Computed values

- rock salt lead telluride (Fm-3m), sheared by +1.2% between the [110] and [001] axes: HISS calculated band gap 1.2 eV; vs expt.: unstrained PbTe (Fm-3m): band gap = 0.3 eV (298 K)
- ScCr2B6 (P6/mmm): BLYP+SOC net magnetic moment 0.3 μB/atom
- Bi2In2Se3Te3 (R3m): r2SCAN+rVV10 density 6.965 g/cm³, mean distance to the nearest neighbour 2.900 Å, lattice constant a 4.192 Å, lattice constant c 59.56 Å, mean distance from the In site to its 6 nearest neighbours 2.917 Å
- W2MnPtNi2 (P4mm), ε_biax = +1.6% in the (100) plane, all other strains zero: HSE06 hybrid DFT net magnetic moment 0.3 μB/atom
- Sc3Pd2Al4 (P-6), at the lattice parameters of Sc3Pd2In4: rMS-RPBEl density of states within about 0.2 eV of the Fermi level 0.389 states/eV per atom
- Ni3Ge (Fm-3m): HSE06 hybrid DFT calculated band gap 0.0 eV
- CdCrF6 (R-3): DFT-LDA net magnetic moment 0.2 μB/atom
- ordered Y2Se0.5Te2.5 (C2/m): MACE-MPA-0 (machine-learned potential) lowest optical phonon at the zone centre (negative if imaginary) 44.14 cm⁻¹
- Al2GeSe (I-42d), (001) biaxial strain, ε = -1.6%: MS1 hole mass (harmonic mean over directions) 0.510 m_e, energy relative to the unstrained cell 4.208 meV/atom, mean in-plane stress, positive in tension -1.738 GPa
- ordered Sb3Te0.5Se1.5 (Pm): DFT (PBEsol) density of states within about 0.2 eV of the Fermi level 0.445 states/eV per atom
- ZnRhTe (F-43m), (110) biaxial strain, ε = +1.2%: vdW-DF2 (remark: doubtful: the differences between the cells may be largely numerical noise or rounding) density of states within about 0.2 eV of the Fermi level 0.619 states/eV per atom
- BaMgAg2V2O8 (P-3), +0.8% uniaxial deformation along [0001]: DFT (PBEsol) volume 13 Å³/atom
- Zr2Nb4Mo2Si3Ge (C2): PET-OMAD-S (machine-learned potential) volume 16 Å³/atom
- Ti2Mn2Co2GaAl (P-4m2): PET-OMat-S (machine-learned potential) (remark: without LO-TO splitting) highest zone-center phonon frequency 351 cm-1
- SiGe5 (P2_1/m): MACE-MPA-0 (machine-learned potential) lowest optical phonon at the zone centre (negative if imaginary) 67.44 cm⁻¹
- MgCd4Zn3S8 (P3m1): MS-B86bl calculated band gap 1.7 eV
- WCo4Al3 (I4/mmm): r2SCAN meta-GGA density 8.626 g/cm³, mean distance to the nearest neighbour 2.496 Å, lattice constant a 4.103 Å, lattice constant c 11.45 Å, mean distance from the Co site to its 8 nearest neighbours 2.501 Å
- Ba2Hg4Si3GeO14 (Pm): r2SCAN meta-GGA mean distance from the Hg site to its 4 nearest neighbours 2.270 Å
- Mn2Fe4CoNi5 (Pmm2), -0.5% uniaxial deformation along [010]: DFT (PBEsol) volume 11 Å³/atom
- Li8Ag (I4/mmm): DFT (PBEsol) volume 18 Å³/atom
- Cu3InSe6 (Cmmm): MACE-MPA-0 (machine-learned potential) volume 22 Å³/atom
- TiAg3 (P4/nmm): DFT (PBEsol) volume 17 Å³/atom
- Ge4SSe2Te (P2/m), under an applied pressure of 1.5 GPa: r2SCAN meta-GGA lattice constant a 6.866 Å, lattice constant b 3.974 Å, lattice constant c 6.887 Å, density 5.704 g/cm³, mean distance to the nearest neighbour 2.777 Å
- SrMgO4 (C2), +1.5% biaxial strain in the (100) plane: r2SCAN meta-GGA mean electron effective mass 1.46 m_e